DFT results

When Tl2PtI4Cl2 (space group P42/mnm, No. 136) is calculated with r²SCAN+rVV10, the net spin moment is 0.00 μ_B/atom. We ran GGA-PBE on LuAlO3 (space group C2/c, No. 15) and found that its net spin moment is 0.00 μ_B/atom. When wurtzite-stannite Cu2ZnGeS4 is calculated with GGA-PBE, the net spin moment is 0.00 μ_B/atom. We ran r²SCAN+U on VBr3 (space group P63/mcm, No. 193) and found that its net spin moment is 0.00 μ_B/atom. When GdNiBC (space group P4/nmm, No. 129) is calculated with r²SCAN, the net spin moment is 1.76 μ_B/atom. We ran GGA-PBEsol on LaCr12B6 (space group R-3m, No. 166) and found that its net spin moment is 0.00 μ_B/atom. When FeVOF6 (space group Ima2, No. 46) is calculated with r²SCAN+U, the net spin moment is 0.00 μ_B/atom. When V2CCl2 (space group P-3m1, No. 164) is calculated with r²SCAN+rVV10, the net spin moment is 0.00 μ_B/atom. We ran r²SCAN on Sr2CoRuO6 (space group I4/m, No. 87) and found that its net spin moment is 0.00 μ_B/atom. We ran HSE on LiRuO3 (space group R3c) and found that its net spin moment is 0.00 μ_B/atom. When Rb4CuAuC4 (space group R-3m, No. 166) is calculated with HSE, the net spin moment is 0.00 μ_B/atom. We ran r²SCAN on CsBeIrF6 (space group P21/m, No. 11) and found that its net spin moment is 0.00 μ_B/atom.